DFT results

Formula  Symmetry  Case  measured  Functional  Remark  Result
NaGa₄  I4/mmm  +0.5% strain applied along the [001] axis  -  PET-OMat-S (machine-learned potential)  without LO-TO splitting  highest zone-center phonon frequency 223 cm⁻¹
In2AlNP2  P3m1  -  -  MACE-MPA-0 (machine-learned potential)  -  bulk modulus 82 GPa
Cs₂AuCuO₂  C2/m  -  -  PBE  doubtful  mean electron effective mass 1.13 electron masses
AgCu₂Sb  F-43m  at 6 gigapascals  -  r2SCAN  -  lattice constant a 6.316 Å; density 9.406 g/cm³; mean distance to the nearest neighbour 2.735 Å; shortest distance from Ag to its first shell of neighbours 2.735 Å; longest distance from Ag to its first shell of neighbours 2.735 Å; change in volume -5.161 %
tetragonal HfO₂  -  -  -  AM05  doubtful: the result may have an error that comes from the set-up or the analysis  mean electron effective mass 0.80 electron masses
Mg3P2  Ia-3  -  formation enthalpy = -464.42 kJ/mol (298 K)  PBEsol  doubtful: it includes the strain energy of another functional's geometry  formation energy -0.63 eV per atom
Al₆P₅As  P3m1  -  -  PBEsol+D3  -  volume 20.6 Å³ per atom
TiSe₂  -  sheet  -  PW91  -  computed band gap 0.00 eV
SnPtSe₄  P-3m1  +1.5% strain applied along the [11-20] axis  -  LDA  -  density of states within about 0.2 eV of the Fermi level 0.204 states/eV per atom
PbHgO2  Pmma  -  -  PBE+D3(BJ)  -  density 11.26 g/cm³; mean distance to the nearest neighbour 2.360 Å; lattice constant a 4.873 Å; lattice constant b 5.000 Å
TaPt₂Si₃  Pmc2₁  -  -  PBEsol  doubtful: it includes the strain energy of another functional's geometry  formation energy -0.68 eV per atom
KMnSnF7  Cmcm  -  -  PBE+U  -  volume 15.2 Å³ per atom
γ′-WCo₃  -  -  -  PBE  -  net magnetic moment 0.13 μB per atom
NiCl₂  -  sheet  -  HSE06  -  computed band gap 4.18 eV
ordered In₀.₅Al₀.₅MnSn  P4mm  FM ordering  -  r2SCAN  -  net magnetic moment 1.07 μB per atom
Ge₂SiC  P-4m2  +2% biaxial (100) strain at constant perpendicular cell length  -  PBEsol+D3(BJ)  -  density of states within about 0.2 eV of the Fermi level 0.069 states/eV per atom
CSi₂O₆  C2  -  -  PBEsol  doubtful: it includes the strain energy of another functional's geometry  formation energy -2.22 eV per atom
LuYAl₂O₆  P-3m1  using the LaYAl₂O₆ cell parameters  -  r2SCAN  -  computed smallest direct gap 4.129 eV
Ta2W2S4Te3Se  -  sheet  -  PBEsol  -  computed band gap 0.00 eV
HfZr2SiO8  Pmmm  -  -  SevenNet-l3i5 (machine-learned potential)  without LO-TO splitting  highest zone-center phonon frequency 860 cm⁻¹
CdSb2  Pna21  -  -  PET-MAD-S 1.6 (machine-learned potential)  without LO-TO splitting  highest zone-center phonon frequency 181 cm⁻¹
ordered MoS₀.₂₅Se₀.₇₅Te  P3m1  (0001) plane strained biaxially by -1.6%  -  LDA  -  energy relative to the unstrained cell 7.352 meV/atom; mean in-plane stress, positive in tension -3.470 GPa
ordered W₀.₇₅Mo₀.₂₅S₂  Imm2  -  -  PBE+D3(BJ)  -  volume 17.4 Å³ per atom
AlB5As6  Amm2  at 2 GPa  -  PBE+D3(BJ)  -  volume 17.4 Å³ per atom